DFT results

Task: estimate the r2SCAN meta-GGA result for Au2CdSiS2Se2 (Fmm2).
Answer: lowest ω_opt(Γ) (< 0 if imaginary) -40.92 1/cm

Q: What does MACE-MPA-0 (machine-learned potential) give for Y2ZrC3 (P-3m1, No. 164)?
A: The lowest ω_opt(Γ) (< 0 if imaginary) is 101.4 1/cm.

Task: estimate the DFT (PBEsol) result for MgHgGe2P4 (I-4, No. 82).
Answer: lowest ω_opt(Γ) (< 0 if imaginary) 56.59 1/cm

Q: What does MACE-MPA-0 (machine-learned potential) give for Zn3SeTe2 (C2/c, No. 15)?
A: The lowest ω_opt(Γ) (< 0 if imaginary) is -39.52 1/cm.

Q: What does MACE-MPA-0 (machine-learned potential) give for Ti3ZrC3 (Cmcm)?
A: The lowest ω_opt(Γ) (< 0 if imaginary) is 141.0 1/cm.

Q: What does PET-MAD-S 1.6 (machine-learned potential) give for RbKPb2P2 (P3m1, No. 156)?
A: The lowest ω_opt(Γ) (< 0 if imaginary) is 35.56 1/cm.

Task: estimate the SevenNet-l3i5 (machine-learned potential) result for InCdCrBr6 (P312, No. 149).
Answer: lowest ω_opt(Γ) (< 0 if imaginary) 30.02 1/cm

Q: What does PET-OMat-S (machine-learned potential) give for FeNi7B4 (Cmm2, No. 35)?
A: The lowest ω_opt(Γ) (< 0 if imaginary) is 109.2 1/cm.

Task: estimate the PET-OMat-S (machine-learned potential) result for Ce2Ru2Al2C (C2/m, No. 12).
Answer: lowest ω_opt(Γ) (< 0 if imaginary) 86.50 1/cm

Q: What does SevenNet-0 (machine-learned potential) give for Mn5Al2 (R-3m)?
A: The lowest ω_opt(Γ) (< 0 if imaginary) is 27.30 1/cm.

Q: What does PET-MAD-S 1.6 (machine-learned potential) give for BaSb5O8 (P4/m, No. 83)?
A: The lowest ω_opt(Γ) (< 0 if imaginary) is -210.5 1/cm.

Task: estimate the DFT (PBEsol) result for InAlB2Sb4 (I-42m, No. 121).
Answer: lowest ω_opt(Γ) (< 0 if imaginary) 56.87 1/cm